{"formula": "iron monoaluminide", "sg": "No. 11", "case": "(102) surface", "xc": "r2SCAN", "electron work function [eV]": 4.5}
{"formula": "lanthanum trifluoride", "sg": "No. 59", "xc": "r2SCAN", "elastic shear modulus [GPa]": 31, "Young's modulus [GPa]": 83, "observed": "LaF3 (P-3c1): shear modulus 46 GPa, Young's modulus 120 GPa"}
{"formula": "NiPd2O3", "sg": "Pmm2", "xc": "r2SCAN+U", "atomic volume [Å3/atom]": 12}
{"formula": "Au3Cs3Sn2", "sg": "No. 166", "xc": "r2SCAN", "mass density [g/cc]": 6.31, "cohesive energy Ec [eV per atom]": 2.72, "DOS at the Fermi level [per eV per atom]": 0.094}
{"formula": "BiO5SiTi", "sg": "No. 1", "xc": "r2SCAN+U+rVV10", "mass density [g/cc]": 5.63, "decomposition energy (negative if stable) [meV per atom]": 79, "DOS at the Fermi level [per eV per atom]": 0.02}
{"formula": "Cl16Mn9Te2", "sg": "No. 58", "xc": "r2SCAN+rVV10", "magnetic moment [Bohr magnetons per atom]": 0.0}
{"formula": "CdI2-type cobalt dioxide", "xc": "r2SCAN+U", "mass density [g/cc]": 4.80}
{"formula": "O4PdSc2", "sg": "No. 2", "xc": "r2SCAN", "formation energy per atom [eV per atom]": -2.8}
{"formula": "ordered FeGa1.5Al2.5", "sg": "No. 5", "xc": "r2SCAN", "mass density [g/cc]": 4.68, "decomposition energy (negative if stable) [meV per atom]": 104, "cohesive energy Ec [eV per atom]": 3.64, "DOS at the Fermi level [per eV per atom]": 0.10}
{"formula": "HfInTe5Y", "sg": "No. 107", "xc": "r2SCAN+rVV10", "formation energy per atom [eV per atom]": -0.7}
{"formula": "L10 MnPd", "sg": "No. 123", "xc": "r2SCAN", "incompressibility [GPa]": 143}
{"formula": "S3Sb2SeTl2", "sg": "No. 2", "case": "(201) surface", "xc": "r2SCAN+rVV10", "E_surf [J m⁻²]": 0.3}